Simulation summary

The etch step (*Ge)(*Si)GeF2 + HF(g) + H2O(g) → (*Ge)GeF3 + *SiH + H2O(g) (HF breaking the Ge-Si back bond, with H2O as the proton's relay; once the site has reacted with 1 HF) on H-terminated Si0.5Ge0.5(100)-(2×1) with one H per dimer atom (at the Ge that starts bonded to F at 1.75, F at 1.77, Si at 2.39 and Ge at 2.43 Å, whose 2.39 Å bond breaks, 1.22 nm² cell) was studied in r²SCAN+rVV10 (remark: its k-points omit Γ, so the gap may be too wide; one random arrangement of the alloy), where its E_LUMO of the reacted slab (E_vac = 0, any gas product removed) equals -3.86 eV.
The etch step (*O)SiF3 + *Si-F → *O-*Si + SiF4(g) (SiF4 leaving, with a neighbour's F; once the site has reacted with 1 HF) on α-quartz SiO2(0001) with 9.7 F per nm² (1.44 nm² cell) was studied in r²SCAN+rVV10 (remark: one edge is a state of the slab's back), where its E_LUMO of the reacted slab (E_vac = 0, any gas product removed) equals -2.57 eV.
The reaction O-H* + O-Al(iBu)2* → (O)2Al(iBu)* + isobutane (later ligand exchange; following O-H* + Al(iBu)3 → O-Al(iBu)2* + isobutane; the grafted Al is bonded to one O and one OH of the surface) on hydroxylated Al2O3(0001) of the α phase, with 15.3 bridging OH groups per nm² (1.37 nm² cell) was studied in HSE06-D3(BJ)//r²SCAN+rVV10, where its E_LUMO − E_vac of the slab after reaction, with any gaseous byproduct removed equals -0.87 eV.
Within r²SCAN+rVV10, the reaction PH3(g) + CH3* → PH2* + CH4(g) (exchange with a surface group; the molecule's H atom bonds to the surface group's C atom, and the rest of the molecule stays on the surface) at a surface Ga atom on GaP(110) slab, otherwise clean (a neighbouring P bears H, 1.25 nm² cell) (remark: its k-points omit Γ, so the gap may be too wide) is found to have an E_LUMO − E_vac of the slab after reaction, with any gaseous byproduct removed of -3.85 eV.
The reaction AsH2C(CH3)3(g) + Cl* → AsHC(CH3)3* + HCl(g) (exchange with a surface group; the molecule's H atom bonds to the surface group's Cl atom, and the rest of the molecule stays on the surface) at a surface In atom on otherwise clean InP(001)-2×4 with mixed dimers (a neighbouring P bears H, 2.77 nm² cell) was studied in r²SCAN+rVV10 (remark: its k-points omit Γ, so the gap may be too wide), where its E_LUMO − E_vac of the slab after reaction, with any gaseous byproduct removed equals -2.98 eV.
Within HSE06-D3(BJ)//r²SCAN+rVV10, the reaction Si-H* + Si2Cl6 → Si-Si(SiCl3)Cl2* + HCl (ligand exchange on a hydrogen-ended surface; SiCl3 = trichlorosilyl) on H/Si(110) at a coverage of one H on each first-layer Si (1.25 nm² cell) (remark: its k-points omit Γ, so the gap may be too wide) is found to have an E_LUMO − E_vac of the slab after reaction, with any gaseous byproduct removed of -3.56 eV.
Within r²SCAN+rVV10, a neutral Be atom on Al's site in clean AlN(11-20) (1.07 nm² cell) (remark: includes a rearrangement of the surface; its k-points omit Γ, so the gap may be too wide) is found to have a lowest unoccupied level of the slab (with Be in the fifth atomic layer, relative to vacuum) of -5.24 eV.
The etch step (*Ge)GeHF2 + HF(g) → *GeH + GeHF3(g) (HF breaking the last Ge-Ge back bond) on Ge(111), with one H on each top Ge atom (1.25 nm² cell) was studied in r²SCAN+rVV10 (remark: its k-points omit Γ, so the gap may be too wide), where its E_LUMO of the reacted slab (E_vac = 0, any gas product removed) equals -3.20 eV.
Within HSE06-D3(BJ)//r²SCAN+rVV10, the reaction N-H* + GeMe4 → N-GeMe3* + CH4 (first ligand exchange) on β-Si3N4(0001) with 6.0 NH2 and 6.0 NH per nm² (1.50 nm² cell) is found to have an E_LUMO − E_vac of the slab after reaction, with any gaseous byproduct removed of -0.74 eV.
Within HSE06-D3(BJ)//r²SCAN+rVV10, the reaction N-H* + N-Ti(NH2)3* → (N)2Ti(NH2)2* + NH3 (condensation; following N-H* + TiCl4 → N-TiCl3* + HCl and then N-TiCl3* + NH3 → N-TiCl2(NH2)* + HCl and then N-TiCl2(NH2)* + NH3 → N-TiCl(NH2)2* + HCl and then N-TiCl(NH2)2* + NH3 → N-Ti(NH2)3* + HCl; the grafted Ti is bonded to one NH and one NH2 of the surface) on AlN(10-10) slab whose top Al atoms each carry one NH2 and whose top N atoms each carry one H (0.93 nm² cell) is found to have an E_LUMO − E_vac of the slab after reaction, with any gaseous byproduct removed of -1.21 eV.